First-principles data

NiRhP in P4/nmm | r²SCAN | nearest neighbours (Rh–P): 2.24 Å | nearest neighbours (Ni–P): 2.26 Å
Ba₃InRhO₆ in R3̄c | r²SCAN | nearest neighbours (Rh–O): 2.08 Å | nearest neighbours (In–O): 2.23 Å | nearest neighbours (Ba–O): 2.67 Å
Ti₃GeO₈ in C222 | r²SCAN | nearest neighbours (Ge–O): 1.89 Å | nearest neighbours (Ti–O): 1.92 Å
YNi₄As₂ in P4₂/mnm | r²SCAN | nearest neighbours (Ni–As): 2.38 Å | nearest neighbours (Y–As): 2.87 Å
Sm₂Ta₂O₇Cl₂ in C2/m | r²SCAN | nearest neighbours (Ta–O): 1.90 Å | nearest neighbours (Sm–O): 2.35 Å | nearest neighbours (Sm–Cl): 2.86 Å
Mg₂RuH₄ in Cmcm | r²SCAN | nearest neighbours (Ru–H): 1.66 Å | nearest neighbours (Mg–H): 2.09 Å
K3FeO3 in C2/m | r²SCAN+U | nearest neighbours (Fe–O): 1.85 Å | nearest neighbours (K–O): 2.53 Å
SrSc₂Si₃O₁₀ in P2₁/m | r²SCAN | nearest neighbours (Si–O): 1.61 Å | nearest neighbours (Sc–O): 2.06 Å | nearest neighbours (Sr–O): 2.54 Å
Ag₂GeS₃ in Imm2 | r²SCAN | nearest neighbours (Ge–S): 2.17 Å | nearest neighbours (Ag–S): 2.53 Å
Pd₂CrO₆ in P1̄ | r²SCAN+rVV10 | nearest neighbours (Cr–O): 1.90 Å | nearest neighbours (Pd–O): 2.00 Å
BaZrO₃ (barium zirconate) in R3̄c | r²SCAN | nearest neighbours (Zr–O): 2.10 Å | nearest neighbours (Ba–O): 2.93 Å
AgRhGeS₄ in Imma | r²SCAN | nearest neighbours (Rh–S): 2.37 Å | nearest neighbours (Ge–S): 2.39 Å | nearest neighbours (Ag–S): 2.45 Å
Ba₂Cu(BO₃)₂ in C2/m | r²SCAN | nearest neighbours (B–O): 1.36 Å | nearest neighbours (Cu–O): 1.95 Å | nearest neighbours (Ba–O): 2.66 Å
La3Mo2O10 in P1 | r²SCAN+U | nearest neighbours (Mo–O): 1.78 Å | nearest neighbours (La–O): 2.31 Å
NaInO2 in R-3m | r²SCAN | nearest neighbours (In–O): 2.20 Å | nearest neighbours (Na–O): 2.43 Å
Dy₂Co(SO₄)₂(TeO₃)₂ in P1̄ | r²SCAN+U | nearest neighbours (S–O): 1.47 Å | nearest neighbours (Te–O): 1.88 Å | nearest neighbours (Co–O): 2.06 Å | nearest neighbours (Dy–O): 2.25 Å
AlCrS₃ in Cmc2₁ | r²SCAN+rVV10 | nearest neighbours (Al–S): 2.21 Å | nearest neighbours (Cr–S): 2.39 Å
diaboleite (Pb₂Cu(OH)₄Cl₂) | r²SCAN+rVV10 | nearest neighbours (O–H): 0.97 Å | nearest neighbours (Cu–O): 1.97 Å | nearest neighbours (H–Cl): 2.34 Å | nearest neighbours (Pb–O): 2.45 Å | nearest neighbours (Cu–Cl): 2.52 Å
RbFeSe₂ in C2/c | r²SCAN+rVV10 | nearest neighbours (Fe–Se): 2.36 Å | nearest neighbours (Rb–Se): 3.51 Å
Ba₆Zn₇F₂₆ in C2/m | r²SCAN | nearest neighbours (Zn–F): 1.94 Å | nearest neighbours (Ba–F): 2.61 Å
Li₃CuO₃ in P4₂/mnm | r²SCAN | nearest neighbours (Cu–O): 1.81 Å | nearest neighbours (Li–O): 1.89 Å
huntite-type terbium iron borate | r²SCAN+U | nearest neighbours (B–O): 1.37 Å | nearest neighbours (Fe–O): 1.98 Å | nearest neighbours (Tb–O): 2.35 Å
tetragonal spinel MnV₂O₄ in I4₁/a | r²SCAN+U | nearest neighbours (V–O): 2.00 Å | nearest neighbours (Mn–O): 2.04 Å
SrCeN₂ in R3̄m | r²SCAN | nearest neighbours (Ce–N): 2.44 Å | nearest neighbours (Sr–N): 2.73 Å
NaSc(BH4)4 in Cmcm | r²SCAN | nearest neighbours (B–H): 1.20 Å | nearest neighbours (Sc–H): 2.15 Å | nearest neighbours (Na–H): 2.27 Å
HfNiP in Pnma | r²SCAN | nearest neighbours (Ni–P): 2.28 Å | nearest neighbours (Hf–P): 2.65 Å
Si₇C in P4̄3m | r²SCAN | nearest neighbours (Si–C): 2.01 Å | nearest neighbours (Si–Si): 2.32 Å
Sr₂PN₃ in Cmce | r²SCAN | nearest neighbours (P–N): 1.62 Å | nearest neighbours (Sr–N): 2.59 Å
Bi₂FeTiO₆ in P1 | r²SCAN+U | nearest neighbours (Ti–O): 1.87 Å | nearest neighbours (Fe–O): 2.00 Å | nearest neighbours (Bi–O): 2.20 Å
BaAgBiTe₃ in P2₁/m | r²SCAN+rVV10 | nearest neighbours (Ag–Te): 2.88 Å | nearest neighbours (Bi–Te): 3.09 Å | nearest neighbours (Ba–Te): 3.48 Å
monoclinic ferric arsenate | r²SCAN+U | nearest neighbours (As–O): 1.67 Å | nearest neighbours (Fe–O): 1.88 Å
Y₂MnCrO₆ in P2₁/c | r²SCAN+U | nearest neighbours (Mn–O): 1.90 Å | nearest neighbours (Cr–O): 1.97 Å | nearest neighbours (Y–O): 2.23 Å